Simulation summary

Task: estimate the DD-PBE0 on HSE06 geometries result for substitutional Be in silicon (charge -1, spin 1/2, about Cs symmetry, nucleus: Si with 1 Be at 2.33 Å and 3 Si at 2.35 to 2.36 Å, with the most spin) (remark: probably depends on the cell's size; the isotropic part lacks core polarization).
Answer: isotropic HFCC of ²⁹Si -70.6 MHz and silicon-29 dipolar hyperfine coupling constant (A∥ − A<sub>iso</sub>)/2 -20.5 MHz

Q: What does r2SCAN on HSE06 geometries give for a vacant Si site complexed with N replacing C in 3C-silicon carbide (space group F-43m) (3C polytype, charge -1, spin 1, about C3v symmetry, nucleus: Si with 4 C at 1.87 to 1.89 Å, 4.64 Å from the atom with the most spin, mean of 3 alike) (remark: the isotropic part lacks core polarization)?
A: The isotropic HFCC of ²⁹Si is -1.69 MHz and the silicon-29 dipolar hyperfine coupling constant (A∥ − A<sub>iso</sub>)/2 is -0.37 MHz.